Simulation summary

1. InAl7N8 in Cm, Si on In's site, an ordered alloy: r2SCAN meta-GGA distance from the Si atom to its nearest neighbour, N (charge +1) 1.77 Å, displacement of the Si atom from the lattice site (charge +1) 0.02 Å
2. wurtzite AlN in P63mc, interstitial Si: DD-RSH-CAM (remark: the guest may have taken a host atom's site) distance from the Si atom to its nearest neighbour, N (charge +4) 1.68 Å